{"formula": "PtSe2", "case": "neutral vacant platinum site in a sheet, 36-atom cell, Pt-rich", "xc": "PBE", "E_form [eV]": 3.31}